Simulation summary

Crystal; Symmetry; System; Functional; Remark; Result
InAlTe2; C2/m; -; r²SCAN; -; volume 29 Å³/atom
ScZrN2; R-3m; -; r²SCAN; -; "density of states within about 0.2 eV of the Fermi level 0.241 states/eV per atom; mean Fermi velocity 8.157 10⁵ m/s; Drude plasma energy (mean over directions) 6.525 eV; Drude plasma energy (in the basal plane) 6.625 eV; Drude plasma energy (along c) 6.320 eV; resistivity times mean free path, ρλ (mean over directions) 10.43 10⁻¹⁶ Ω m²"
KLaHf2O6; C2/m; -; GGA-PBEsol; doubtful: two programs disagree under PBEsol; formation energy -3.2 eV/atom
Li3Ta2BiO9; P-3m1; -; SCAN+rVV10; -; volume 13 Å³/atom
In4GaAsSb4; R3m; at 1.5 GPa; PET-OMat-S (machine-learned potential); -; volume 33 Å³/atom
RuPd3; Pm-3m; -; DFT-LDA; -; volume 14 Å³/atom
V3Rh2Pt; P4/mmm; -; OFR2; -; volume 13 Å³/atom
Mg2Sc2Cu3Zn; P-4m2; on the lattice of Mg2Sc2Au3Zn; GGA-PBEsol; -; "resistivity from phonons at 300 K (in the basal plane) 25.00 μΩ cm; resistivity from phonons at 300 K (along c) 24.92 μΩ cm; electron-phonon coupling constant λ 0.505; electrons' mean free path at 300 K 4.601 nm"